First-principles data

## Pt₂PdAu₃ in P3̄m1
EAM (force field) results
Hill shear modulus: 36.23 GPa
VRH-averaged elastic modulus E: 102.2 GPa
c11: 269.7 GPa
c12: 176.4 GPa
c13: 150.4 GPa
c33: 223.7 GPa

## Li₂RbPSeS₃ in Cm
PET-OMat-S (machine-learned potential) results
Hill shear modulus: 12.98 GPa
VRH-averaged elastic modulus E: 33.39 GPa
maximum phonon frequency at Γ (simulation cell): 518.3 cm-1
mixing energy relative to Li₂RbPS₄ and Li₂RbPSe₄ in the I4̄2m structure: 2.646 meV atom⁻¹
Hill-averaged Poisson ratio: 0.286
longitudinal sound speed in the polycrystalline material: 4.040 km s⁻¹

## BaScGaTe₄ in P4̄2m
MACE-MPA-0 (machine-learned potential) results
Hill shear modulus: 11.60 GPa
VRH-averaged elastic modulus E: 29.08 GPa
c11: 30.29 GPa
c12: 10.11 GPa
c13: 12.35 GPa
c33: 53.29 GPa

## CdBeSSe in P3m1
PET-MAD-S 1.6 (machine-learned potential) results
Hill shear modulus: 25.87 GPa
VRH-averaged elastic modulus E: 68.37 GPa
c11: 92.86 GPa
c12: 43.39 GPa
c13: 40.00 GPa
c33: 153.2 GPa

## ZrNiGe in P6̄2m
MACE-MPA-0 (machine-learned potential) results
Hill shear modulus: 77.08 GPa
VRH-averaged elastic modulus E: 198.1 GPa
c11: 221.8 GPa
c12: 103.5 GPa
c13: 123.7 GPa
c33: 241.2 GPa

## LiAgPb₂Cl₆ in R3
MACE-MPA-0 (machine-learned potential) results
Hill shear modulus: 5.50 GPa
VRH-averaged elastic modulus E: 15.25 GPa
c11: 32.37 GPa
c12: 22.81 GPa
c13: 16.83 GPa
c33: 27.27 GPa

## ordered Cd₀.₂Hg₀.₈S₀.₂Se₀.₂Te₀.₆ in Cm
SevenNet-0 (machine-learned potential) results
Hill shear modulus: 8.61 GPa
VRH-averaged elastic modulus E: 23.84 GPa
maximum phonon frequency at Γ (simulation cell): 209.1 cm-1
mixing energy relative to Cd₅SSeTe₃ and Hg₅SSeTe₃ in the Cm structure: -8.319 meV atom⁻¹
Hill-averaged Poisson ratio: 0.384
longitudinal sound speed in the polycrystalline material: 2.558 km s⁻¹

## SrSnF₆ in R3̄m
PET-MAD-S 1.6+D3(BJ) (machine-learned potential) results
Hill shear modulus: 16.50 GPa
VRH-averaged elastic modulus E: 45.71 GPa
c11: 87.91 GPa
c12: 71.47 GPa
c13: 34.36 GPa
c33: 142.1 GPa